Computed values

[HSE06] CuBGeS4 (space group I-4): calculated min. direct gap = 2.980 eV
[PBEsol] Mg3ZnS2Se2 (space group P3m1): calculated min. direct gap = 1.963 eV
[r²SCAN+D3(BJ)] Cs2GeCl5Br (space group I4mm): calculated min. direct gap = 2.357 eV
[GW (G₀W₀@r²SCAN)] Cs2NaLi2Br5 (space group P1, no. 1): calculated min. direct gap = 6.783 eV